DFT results

| formula | space group | system | theory | remark | result |
|---|---|---|---|---|---|
| Ti3Sn | Pm-3m | Zn substituting for Sn, 12.5% Zn | r2SCAN | - | density of states within about 0.4 eV of the Fermi level 1.321 states/eV per atom |
| AgCu$_{7}$ intermetallic | Cmmm, orthorhombic | Li$_\text{Ag}$ center, 1 out of 4 | PBEsol | - | density of states within about 0.4 eV of the Fermi level 0.295 states/eV per atom |
| HfTi$_{5}$Ga$_{6}$ intermetallic | Immm, orthorhombic | - | HISS | - | density of states within about 0.4 eV of the Fermi level 0.427 states/eV per atom |
| Pt$_{2}$Ag$_{3}$ intermetallic | R$\bar{3}$m, rhombohedral | - | optB86b-vdW | - | density of states within about 0.4 eV of the Fermi level 0.408 states/eV per atom |
| Sb$_{3}$Te$_{2}$Se$_{2}$ | C2/m, monoclinic | S$_\text{Te}$ center, x_S = 8.33% | optB86b-vdW | doubtful: the cells may differ in a second way, such as a distortion that only some of them made, so their differences needn't come from the stated change | density of states within about 0.4 eV of the Fermi level 0.319 states/eV per atom |
| MgTi$_{2}$C (magnesium titanium carbide) | R$\bar{3}$m, rhombohedral | neutral v$_\text{Mg}$ center, 28-atom host supercell | mBEEF | doubtful: the average over energy may be far from the value at the Fermi level itself, and can even change the other way | density of states within about 0.4 eV of the Fermi level 0.520 states/eV per atom |
| Nb2W2S7Te | P1 | neutral S vacancy (site 1 of 7), 24-atom cell | LDA | - | density of states within about 0.4 eV of the Fermi level 0.374 states/eV per atom |
| CuAl2-type AgIn$_{2}$ | - | Co$_\text{In}$ center, 1 out of 16 | r2SCAN+rVV10 | - | density of states within about 0.4 eV of the Fermi level 0.431 states/eV per atom |
| 2H-niobium disulphide | - | - | r2SCAN+rVV10 | - | density of states within about 0.4 eV of the Fermi level 0.691 states/eV per atom |
| ScNi$_{5}$ intermetallic | P6/mmm, hexagonal | Al$_\text{Ni}$ center (6-fold site), x_Al = 10% | optB88-vdW+SOC | - | density of states within about 0.4 eV of the Fermi level 1.029 states/eV per atom; largest spin moment on one atom 0.035 μB |
| BiSbAs$_{2}$ | R3m, rhombohedral | Mg$_\text{Sb}$ center, 1 out of 7 | HSE06+D3(BJ) | - | density of states within about 0.4 eV of the Fermi level 0.134 states/eV per atom |
| Y$_{4}$BiAs$_{2}$Se | P2/m, monoclinic | neutral v$_\text{As}$ center (site 1 of 2), 32-atom host supercell | LDA | - | density of states within about 0.4 eV of the Fermi level 0.336 states/eV per atom |
| HfFePd$_{6}$ intermetallic | P6$_{3}$/mmc, hexagonal | Au$_\text{Pd}$ center (site 2 of 2), 1 out of 24 | r2SCAN+rVV10 | - | density of states within about 0.4 eV of the Fermi level 0.441 states/eV per atom; spin polarisation near the Fermi level -28.22 %; net spin moment of the cell 17.06 μB; largest spin moment on one atom 3.675 μB |
| gamma-iron | - | Zn$_\text{Fe}$ center, 1 out of 27 | HISS | - | density of states within about 0.4 eV of the Fermi level 0.486 states/eV per atom; spin polarisation near the Fermi level -46.71 %; net spin moment of the cell 78.34 μB; largest spin moment on one atom 3.187 μB |
| Ta$_{5}$As$_{2}$P$_{3}$ | P$\bar{6}$m2, hexagonal | - | HSE12s | - | density of states within about 0.4 eV of the Fermi level 0.121 states/eV per atom |
| SrCa$_{8}$Pd$_{6}$ intermetallic | R$\bar{3}$, rhombohedral | neutral Sr$_\text{i}$ center, 30-atom host supercell | SCAN | - | density of states within about 0.4 eV of the Fermi level 0.422 states/eV per atom |
| Ru$_{2}$B$_{3}$ (ruthenium boride) | P6$_{3}$/mmc, hexagonal | Au$_\text{Ru}$ center, 1 out of 16 | MS-B86bl | - | density of states within about 0.4 eV of the Fermi level 0.233 states/eV per atom |
| MgLu$_{2}$Ge$_{2}$ (magnesium lutetium germanide) | P4/mbm, tetragonal | Ga$_\text{Ge}$ center, 1 out of 12 | HSE06 | - | density of states within about 0.4 eV of the Fermi level 0.245 states/eV per atom |
| Zr5Pb3O | P63/mcm | Cl substituting for O, 1 in 4 | HSE06 | - | density of states within about 0.4 eV of the Fermi level 0.411 states/eV per atom |
| TiGaAl intermetallic | I4$_{1}$/amd, tetragonal | - | SG4 | - | density of states within about 0.4 eV of the Fermi level 0.445 states/eV per atom |
| Sr2MnPt3Si4 | C222 | Pd substituting for Pt (4-fold site), 1 in 9 | r2SCAN+rVV10 | - | density of states within about 0.4 eV of the Fermi level 0.425 states/eV per atom; spin polarisation near the Fermi level 1.45 %; net spin moment of the cell 10.19 μB; largest spin moment on one atom 3.674 μB |
| Zr$_{6}$BiSb (zirconium bismuth antimonide) | Pm$\bar{3}$, cubic | Al$_\text{Sb}$ center, 1 out of 8 | r2SCAN | - | density of states within about 0.4 eV of the Fermi level 1.241 states/eV per atom |
| Y$_{3}$Zn$_{4}$Al$_{7}$ intermetallic | P$\bar{1}$, triclinic | - | HSE06 | - | density of states within about 0.4 eV of the Fermi level 0.300 states/eV per atom |
| infinite-layer barium cuprate | - | neutral v$_\text{Cu}$ center, 32-atom host supercell | r2SCAN | - | density of states within about 0.4 eV of the Fermi level 0.393 states/eV per atom |